B2 RuV (Pm-3m, cubic) by DFT-LDA -> density of states within about 0.2 eV of the Fermi level 1.539 states/eV per atom, mean Fermi velocity 3.152 10⁵ m/s